{"compound": "a-HfO2 functionalized with OH at 6.7 groups/nm²", "system": "O atom (bonded to Mo) of intact adsorbed MoOCl4, coverage 0.84 × 10¹⁴ cm⁻²", "method": "PBEsol ΔSCF on r2SCAN+rVV10 geometries", "remark": "not checked against measurements; one small patch, and a learned potential made the glass; at best metastable, as a reacted form is lower; a bond of the surface opens; less sure, as electrons probably drifted into a level that the hole pulls down", "ΔE_B(O 1s) relative to Mo-bonded O in MoOCl4 gas [eV]": -2.90}
{"compound": "unsupported 2-cation-layer Hf0.5Zr0.5O2 (010) slab cleaved from the monoclinic P21/c phase", "system": "alternating Hf and Zr planes, bare surfaces", "method": "one-shot HSE06 on r2SCAN+rVV10 orbitals and geometries", "remark": "not checked against measurements; it may have no barrier to the lower form; only metastable; the k-mesh can miss a band edge", "electron affinity (EA) from the bulk conduction band minimum, higher-vacuum-level face [eV]": 3.01, "electron affinity from the bulk CBM at the surface with the lower vacuum level [eV]": 2.76}
{"compound": "amorphous In-Ga-Zn oxide (In:Ga:Zn = 1:1:2)", "system": "O atom (bonded to 2 Ga and 1 Zn; 2.68 Å from the defect) at interstitial H (charge -1; as H on metal; nearest metals Ga at 1.6 Å, Zn at 2.1 Å, Ga at 2.6 Å, Zn at 2.7 Å and Ga at 3.1 Å)", "method": "HSE06 on r2SCAN geometries", "remark": "such values missed their lab check; a learned potential made the glass; usually not the lowest form at this charge", "oxygen-17 quadrupolar coupling C_Q [MHz]": 5.14}
{"compound": "gaseous YBr3⁺", "system": "doublet, cation of: yttrium tribromide", "method": "ωB97X-D3(BJ)", "harmonic vibrational wavenumber (mode 1 of 6, in increasing order) [1/cm]": 40, "harmonic vibrational wavenumber (mode 2 of 6, in increasing order) [1/cm]": 45, "harmonic vibrational wavenumber (mode 3 of 6, in increasing order) [1/cm]": 141, "harmonic vibrational wavenumber (mode 4 of 6, in increasing order) [1/cm]": 199, "harmonic vibrational wavenumber (mode 5 of 6, in increasing order) [1/cm]": 265, "harmonic vibrational wavenumber (mode 6 of 6, in increasing order) [1/cm]": 331}